Within DFT (PBE), tetragonal Ba$_2$ZrPbO$_6$ (P4/mmm) (+1.5% biaxial strain in the (001) plane) (remark: doubtful: the gap is so narrow that the bands may be crossed or inverted) is found to have a calculated E$_g$ of 0.13 eV.